crystal  system  functional  q_B(reacting Ru, TS) from Bader charge analysis [e]  q_B(reacting C, TS) from Bader charge analysis [e]  q_B(reacting H, TS) from Bader charge analysis [e]
clean (0001) facet of Ru  reaction HfCp2Me2 → C12H15Hf* + H* (by C-H scission; HfCp2Me2 = bis(cyclopentadienyl)dimethylhafnium) at a full inhibitor layer of 3-hexyne (bound by hexyne → C6H9* + ½ H2; 3.2 per nm²), less one molecule per cell,, 1.57 nm² surface unit cell  r2SCAN+rVV10  0.10  -0.24  -0.02